isolated neutral Rb–La atom pair, lowest-energy electronic solution found by scalar-relativistic r2SCAN -> highest occupied molecular orbital energy at a separation of 0.8 Å -2.97 eV, highest occupied molecular orbital energy at a separation of 0.9 Å -2.87 eV, highest occupied molecular orbital energy at a separation of 1 Å -2.88 eV, highest occupied molecular orbital energy at a separation of 1.1 Å -3.03 eV, highest occupied molecular orbital energy at a separation of 1.2 Å -3.18 eV, highest occupied molecular orbital energy at a separation of 1.3 Å -3.29 eV
isolated neutral Fe–Nb atom pair, lowest-energy state found, with respect to the isolated atoms by scalar-relativistic MP2 (remark: not checked against measurements) -> two-body interaction energy at 0.7 Å separation 524.7 eV, two-body interaction energy at 0.8 Å separation 286.5 eV, two-body interaction energy at 0.9 Å separation 160.3 eV, two-body interaction energy at 1 Å separation 90.19 eV
zinc blende InAs, H atom occupying an As lattice site, 1E20 defects/cm3 of charge +2, H shifted off its lattice site (interstitial-like, adjacent vacancy), phonon scattering by carriers not included by r2SCAN + T-matrix and Boltzmann transport (remark: this method missed its lab check on dopants that give free carriers; the defect's scattering is probably a little low; the host's gap nearly or wholly closes in this functional) -> average inverse relaxation time for phonon-defect scattering at 0.5 THz 0.80 ns⁻¹, average inverse relaxation time for phonon-defect scattering at 1 THz 35 ns⁻¹, average inverse relaxation time for phonon-defect scattering at 1.5 THz 80 ns⁻¹, average inverse relaxation time for phonon-defect scattering at 2 THz 78 ns⁻¹
the gas-phase abstraction WF6 + H → WF5 + HF by ωB97X-D3(BJ) -> W Hirshfeld charge (first product) 0.94 e, H–F internuclear separation for the new bond in the second-listed product 0.93 Å, Mayer bond order of the new H-F bond in the second product 0.97
molybdenite (MoS2) (No. 194), C atom occupying a S lattice site, 2H, expt. lattice, 0 charge state by r²SCAN -> average Bader charge of 3 Mo atoms 2.0 Å from the defect center 1.32 e, net Bader charge of one sulfur atom located 2.5 Å from the centre of the defect -0.57 e, average Bader charge of 6 S atoms 3.2 Å from the defect center -0.63 e, average Bader charge of 3 Mo atoms 3.8 Å from the defect center 1.26 e, average Bader charge of 6 S atoms 4.0 Å from the defect center -0.64 e
isolated neutral Kr–Cd atom pair, b = 0 trajectory on the lowest electronic state found, as a function of relative translational energy by scalar-relativistic ωB97M-V (remark: not checked against measurements) -> minimum interatomic separation R_min in a collision at 1000 eV 0.671 Å, minimum interatomic separation R_min in a collision at 3000 eV 0.4734 Å
Cu2O(100) with 5.6 bridging OH per nm² (a model of copper's native oxide), reaction Hf(NMe2)4 → Hf(NMe2)3* + NMe2* (Hf(NMe2)4 = tetrakis(dimethylamido)hafnium) at a full inhibitor layer of 3-hexyne (bound by hexyne + H* → C6H11*; 2.8 per nm²), 1.43 nm² cell by rev-vdW-DF2//r2SCAN+rVV10 (remark: not checked against measurements; a higher saddle may lie on the way; an unconfirmed saddle) -> transition-state energy relative to the separated reactants 2.03 eV, activation energy E_a referenced to the adsorbed state 2.52 eV
amorphous Al2O3 with 7.2 F per nm², MoO2Cl2 adsorbed on a full inhibitor layer of aniline (bound by aniline → aniline*; 0.9 per nm²), 1.11 nm² cell by transition-state theory on r2SCAN+rVV10 (remark: not checked against measurements; one patch of a glass that a learned potential made; the slab has a lower form; with estimated vibrations) -> Arrhenius activation energy for molecular desorption (400 °C) 0.94 eV, log10 of the pre-exponential for desorption of the adsorbed molecule without reaction, in s⁻¹, at 400 °C 17.2, log10 of the rate constant for non-dissociative desorption in s⁻¹ at 250 °C 8.1, log10 of the rate constant for non-dissociative desorption in s⁻¹ at 400 °C 10.1, log10 of the rate constant for non-dissociative desorption in s⁻¹ at 550 °C 11.4
clean (0001) surface of ruthenium, C atom (in C9H9O3Ru; bonded to 3 C and Ru, and to Ru of the surface) of the adsorbed product of the step Ru(dmbd)(CO)3 → C9H9O3Ru* + H* (Ru(dmbd)(CO)3 dissociates at a C-H bond of one of the diene's methyls; dmbd = 2,3-dimethylbutadiene), surface concentration Γ = 0.99 nm⁻² by RPBE ΔSCF on r2SCAN+rVV10 geometries (remark: its lab check passed, but had no case like this; the product may have lower forms) -> carbon 1s electron binding energy below the Fermi level after calibration against a single experimental peak 285.02 eV
Ta(HCl)NCl2 adsorbed on (10-11)-oriented ε-TaN terminated by nitrogen atoms by rev-vdW-DF2 (remark: some starts fell apart, so it may be short-lived) -> adsorbate Ta–N bond length 1.96 Å
a-In-Ga-O (cation ratio In:Ga = 3:1), O atom (bonded to 3 In; to 4 In without the defect; 2.85 Å from the defect) at an O vacancy (charge +2; the missing O was bonded to 4 In; nearest metals In at 2.4 Å, In at 2.5 Å, In at 2.6 Å, In at 3.1 Å and In at 3.2 Å) by r²SCAN (remark: not checked against measurements; a learned potential made the glass; includes a lasting rearrangement of the glass; without the cell's charged background, about 0.2 eV higher per unit of positive charge; with the core hole its sign may differ) -> initial-state contribution to the O 1s binding energy shift from the average over O atoms in the defect-free film 0.09 eV, initial-state chemical shift of the O 1s XPS binding energy from the same atom's defect-free value -0.33 eV
the Pd vacancy on Si-terminated MnP-type PdSi(001), ideal cut, lowest-energy termination by r²SCAN (remark: not checked against measurements; its lowest form is Si vacancy plus Pd vacancy plus Si adatom; a lower form of the defect may exist; may depend on the cell's size; this ideal face wouldn't be stable in equilibrium) -> E_f^eff at 300 °C (relative to stoichiometric bulk) -1.58 eV
trimethyl(pyrrolidino)silane adsorbed on TiN(111), with a full layer of NH in the places of the next N, coverage 1.08 per nm², intact by r2SCAN+rVV10 (remark: not checked against measurements; an idealized termination) -> adsorption energy (negative if bound) -0.77 eV
F in place of O at the 180° domain wall on (010) in polar orthorhombic (Pca21) Hf0.5Zr0.5O2, with the tetragonal pattern kept and the polar layers in register, cations ordered in planes that alternate along c, charge +1, defect at (0.25, 0.75, 0.25) of the non-polar parent's cell, 3-fold O site, one defect per 53 Å² of wall by HSE06 on r2SCAN+rVV10 geometries (remark: not checked against measurements; uncorrected for its images' field, which can attract the wall) -> defect–wall interaction energy, with attraction counted as positive -0.003 eV, magnitude of the defect energy difference between the two domains 0.013 eV
amorphous In-Ga-Zn oxide (In:Ga:Zn = 10:1:1), In atom (with a share of the trapped electrons; neighbours O at 2.13, 2.14 and 2.19 Å; nearest metal In at 3.00 Å; 2.39 Å from the defect) at interstitial H (charge -1; as a hydroxyl; nearest metals In at 2.4 Å, In at 2.5 Å, In at 2.6 Å, In at 2.7 Å and In at 2.9 Å) by HSE06 ΔSCF on r2SCAN geometries (remark: not checked against measurements; a learned potential made the glass; the structure isn't a minimum in HSE06; it may ionize in a larger cell; metals trap two of the electrons, and in HSE06 such forms are almost never as stable as charge +1; includes a lasting rearrangement of the glass; without the cell's charged background, about 0.2 eV higher per unit of positive charge) -> In 3d core-level binding energy shift relative to the In average in the defect-free film -0.30 eV
monoclinic HfO2 (P21/c), interstitial B, net spin 1 μB at charge 0 and 0 μB at charge -1 by HISS (remark: one charge is never the lowest (negative U); such values missed their lab check) -> E(q = 0, R_eq of q = -1) − E(q = 0, R_eq of q = 0) 1.67 eV, E(q = -1, R_eq of q = 0) − E(q = -1, R_eq of q = -1) 1.29 eV